Computed values

## Fe7Co (Im-3m), (110) surface
DFT-r2SCAN results
r2SCAN-calculated oxygen adsorption energy ΔE_O: -1.142 eV

## YAu2 (I4/mmm), (001) surface, slab: large
DFT-r2SCAN results
r2SCAN-calculated oxygen adsorption energy ΔE_O: -1.09 eV

## (0001)-oriented hexagonal Mo2Fe3Si surface (P63/mmc, no. 194)
DFT-r2SCAN results
r2SCAN-calculated oxygen adsorption energy ΔE_O: -0.918 eV

## (10-10)-oriented hexagonal ScTaN2 surface (P63/mmc, no. 194)
DFT-r2SCAN results
r2SCAN-calculated oxygen adsorption energy ΔE_O: -2.864 eV

## (110)-oriented L21 Fe2TaGa surface
DFT-r2SCAN results
r2SCAN-calculated oxygen adsorption energy ΔE_O: -2.129 eV

## (112)-oriented tetragonal Cu3BeSe4 surface (I-42m, no. 121)
DFT-r2SCAN results
r2SCAN-calculated oxygen adsorption energy ΔE_O: 1.37 eV
ΔE_ads(OH) at the r²SCAN level: 0.03 eV
r²SCAN adsorption energy difference ΔE_O − ΔE_OH: 1.34 eV

## (10-10)-oriented C14 ZrFe2 surface
DFT-r2SCAN results
r2SCAN-calculated oxygen adsorption energy ΔE_O: -3.112 eV

## (001)-oriented tetragonal HoAgBi2 surface (P4/nmm, no. 129)
DFT-r2SCAN results
r2SCAN-calculated oxygen adsorption energy ΔE_O: -1.157 eV
ΔE_ads(OOH) at the r²SCAN level: 1.66 eV
r²SCAN adsorption energy difference ΔE_O − ΔE_OOH: -2.81 eV

## (0001)-oriented rhombohedral CuGeAsSe surface (R3m, no. 160)
DFT-r2SCAN results
r2SCAN-calculated oxygen adsorption energy ΔE_O: 0.973 eV
ΔE_ads(OOH) at the r²SCAN level: 4.13 eV
r²SCAN adsorption energy difference ΔE_O − ΔE_OOH: -3.15 eV

## (112)-oriented orthorhombic Ni7Ge4 surface (Imm2, no. 44)
DFT-r2SCAN results
r2SCAN-calculated oxygen adsorption energy ΔE_O: 0.42 eV
r2SCAN-calculated nitrogen adsorption energy ΔE_N: 0.56 eV
r²SCAN adsorption energy difference ΔE_N* − ΔE_O*: 0.14 eV

## (010)-oriented orthorhombic Ti5Ge surface (Cmmm, no. 65)
DFT-r2SCAN results
r2SCAN-calculated oxygen adsorption energy ΔE_O: -3.674 eV

## (101)-oriented orthorhombic Sc2MgHf surface (Pmmn, no. 59), slab: large
DFT-r2SCAN results
r2SCAN-calculated oxygen adsorption energy ΔE_O: -3.77 eV

## Nb4ZnGaC2 (P-6m2), (0001) surface
DFT-r2SCAN results
r2SCAN-calculated oxygen adsorption energy ΔE_O: -2.695 eV

## (110)-oriented CaF2-type platinum dialuminide surface, slab: large
DFT-r2SCAN results
r2SCAN-calculated oxygen adsorption energy ΔE_O: -1.79 eV
ΔE_ads(CO) at the r²SCAN level: -1.04 eV
r²SCAN adsorption energy difference ΔE_O − ΔE_CO: -0.747 eV

## (0001)-oriented trigonal Mg3Rh2Hg surface (P-3m1, no. 164), slab: large
DFT-r2SCAN results
r2SCAN-calculated oxygen adsorption energy ΔE_O: -0.93 eV
ΔE_ads(CO) at the r²SCAN level: -2.27 eV
r²SCAN adsorption energy difference ΔE_O − ΔE_CO: 1.337 eV

## (001)-oriented orthorhombic Fe4GaAl3 surface (Pmmm, no. 47)
DFT-r2SCAN results
r2SCAN-calculated oxygen adsorption energy ΔE_O: -1.10 eV
r2SCAN-calculated nitrogen adsorption energy ΔE_N: -1.13 eV
r²SCAN adsorption energy difference ΔE_N* − ΔE_O*: -0.029 eV